Simulation summary

amorphous HfO2 with 6.7 OH per nm², band of the bend of OH bonded to two Hf (the 4th highest in wavenumber of 5 such; 2 modes per cell), 1.2 nm² cell; PBEsol (remark: not checked against measurements; one small patch, and a learned potential made the glass); surface-normal component of the infrared intensity per cell: 53 km/mol
β-Si3N4(0001) covered with NH2 (6.0 nm⁻²) and NH (6.0 nm⁻²), band of the antisymmetric N-H stretch of hydrogen-bonded NH2 bonded to Si (one mode per cell) at the reacting site after the step N-H* + Hf(MeCp)2Me(OMe) → N-Hf(MeCp)2(OMe)* + CH4, simulation cell of 1.5 nm²; PBEsol (remark: not checked against measurements; the product may have lower forms); surface-normal component of the infrared intensity per cell: 6.0 km/mol
fully passivated Si(100)-2×1 with one NH2 on each dimer atom along one side of the row and one H on each along the other, band of the rock of NH2 bonded to Si (mixed with the rock of CH3 bonded to Si; 2 modes per cell) at the reacting site after the step N-H* + SiMe3(NMe2) → N-SiMe3* + HNMe2, simulation cell of 1.2 nm²; PBEsol (remark: not checked against measurements; the product may have lower forms); surface-normal component of the infrared intensity per cell: 1.6 km/mol
hydroxylated α-Al2O3(0001) slab bearing 15.3 bridging OH per square nanometer of surface, band of the bend of OH bonded to two Al and Mo (mixed with the bend of OH bonded to two Al; the highest in wavenumber of 4 such; one mode per cell) at the reacting site after the step O-H* + MoOCl4 → O-MoOCl3* + HCl, simulation cell of 1.4 nm²; PBEsol (remark: not checked against measurements; the product may have lower forms); surface-normal component of the infrared intensity per cell: 14 km/mol
hydroxylated (101) face of α-cristobalite SiO2 with 4.9 OH nm⁻² present as single silanols, band of the torsion of OH bonded to Si (mixed with the symmetric N-C stretch of CH3 bonded to N; the 2nd highest in wavenumber of 3 such; one mode per cell) at the reacting site after the step O-H* + SiMe2(NMe2)2 → O-SiMe(NMe2)2* + CH4, simulation cell of 1.6 nm²; PBEsol (remark: not checked against measurements; the product may have lower forms); surface-normal component of the infrared intensity per cell: 43 km/mol
(2×1)-reconstructed Si0.5Ge0.5(001) surface terminated with hydrogen except at the reaction site, band of the Si-Si stretch of SiH3 bonded to Si (mixed with the motion of the slab's own bonds; 2 modes per cell) at the reacting site after the step Si2H6(g) → SiH3* + SiH3* (at the two atoms of one dimer (bare Si and bare Si)), simulation cell of 2.5 nm²; rev-vdW-DF2 (remark: not checked against measurements; the product may have lower forms); surface-normal component of the infrared intensity per cell: 0.0 km/mol
Ge(100)-(2×1) with the dangling bond of each dimer atom saturated by H, band of the umbrella of CH3 bonded to N (6 modes per cell) at the reacting site after the step Ge-H* + Hf(NMe2)4 → Ge-Hf(NMe2)3* + HNMe2, simulation cell of 1.3 nm²; rev-vdW-DF2 (remark: not checked against measurements; the product may have lower forms); surface-normal component of the infrared intensity per cell: 8.4 km/mol
fluorinated monoclinic ZrO2(-111), with 18.0 F per nm², band of the Zr-F stretch of F bonded to Zr (6 modes per cell), simulation cell of 1.3 nm²; PBEsol (remark: not checked against measurements; rough, from few k-points); in-plane IR intensity per cell (x + y): 430 km/mol